## substitutional Ga on the Si site near the a-SiO2/a-InGaZnO4 interface, model 2, within a-SiO2, 5.7 Å beyond interface 1, first shell of 4 O
TASK results
remark: one site in one model; shallow levels aren't counted
stable charge across the gap of amorphous InGaZnO4: -1 e